Calculated properties

1. SiS in Cmc2$_{1}$: rev-vdW-DF2 formation energy -0.44 eV per atom
2. K$_{2}$HgGeTe$_{4}$ in I-42m, (100) face: r2SCAN meta-GGA ionisation energy 5.40 eV
3. BaAgAs in P6$_{3}$/mmc, (10-11) face: r2SCAN meta-GGA surface energy 0.70 J/m^2
4. Zr2MoO6 in P-1: Boltzmann equation in r2SCAN+U (remark: without scattering by spins) κ$_{L}$,max/κ$_{L}$,min at room temperature from the r²SCAN+U phonon BTE 1.76, r2SCAN+U BTE phonon thermal conductivity κ$_{ph}$ in the direction of poorest heat conduction at room temperature 13.13 W/(m K), κ$_{l}$,avg at room temperature from r²SCAN+U 17.72 W/(m K)
5. ordered LiTa$_{0.125}$Nb$_{0.875}$O$_{3}$ in R3: HSE06 hybrid DFT mean atomic volume 10.5 A^3/atom
6. Li$_{2}$HfN$_{2}$ in P-3m1: r2SCAN meta-GGA maximum directional lattice thermal conductivity at room temperature from the Boltzmann transport equation with r2SCAN 16.26 W/(m K)
7. Nb$_{3}$Cu$_{2}$ in I4/mmm: r2SCAN+rVV10 mean atomic volume 15.5 A^3/atom
8. CsHgTl$_{4}$ in P-6m2: r2SCAN meta-GGA D$_{calc}$ 9.08 g/cm³, energy relative to the most stable decomposition products 58 meV per atom, E$_{coh}$ 1.65 eV per atom, Fermi-level density of states 0.47 per eV per atom
9. Ta2Ni3Si in P63/mmc: r2SCAN meta-GGA mean atomic volume 12.8 A^3/atom
10. TmMn$_{6}$Ga$_{2}$Sn$_{4}$ in P6/mmm: r2SCAN meta-GGA formation energy -0.23 eV per atom
11. Ti$_{2}$VMo$_{2}$ in R-3m: r2SCAN+rVV10 formation energy -0.07 eV per atom
12. Li$_{2}$NiF$_{4}$ in Imma: Boltzmann equation in r2SCAN+U off-diagonal share of the phonon thermal conductivity at room temperature in an r2SCAN+U BTE calculation 8.92 %, average phonon linewidth-to-frequency ratio at room temperature from the Boltzmann transport equation with r2SCAN+U 3.38 %
13. Nb4Co2N in Fd-3m: r2SCAN meta-GGA maximum local moment m$_{max}$ 1.41 μ_B, spontaneous magnetization 0.36 T, modulus of the electron spin polarization P(E$_{F}$) 74 %, energetic preference for ferromagnetism over the lowest-lying alternative ordering 42 meV per magnetic atom
14. Ti$_{3}$N$_{2}$ in R-3c: r2SCAN meta-GGA formation energy -1.63 eV per atom
15. ScInTe$_{3}$ in R3m, temperature: 600, bands: hse06, carriers: electrons, doping: 19: strained cells' stresses (r2SCAN+rVV10) longitudinal (P-wave) modulus fed into AMSET 53 GPa
16. Rb$_{2}$FeF$_{4}$ in I4/mmm: HSE06 hybrid DFT mean atomic volume 17.7 A^3/atom